DFT results

Task: estimate the hybrid DFT (HSE06) result for hexagonal Ba6AmCl2F12 in P-6.
Answer: calculated band gap 2.6 eV

Task: estimate the hybrid DFT (HSE06) result for BaFePoO6 in C2.
Answer: calculated band gap 1.8 eV

Q: What does DFT (r2SCAN) give for monoclinic Mg2MnTaN4 in P2/m?
A: The calculated band gap is 0.0 eV.

Q: What does r2SCAN+U give for trigonal Ba3PuZr2O9 in P-3m1?
A: The calculated band gap is 2.0 eV.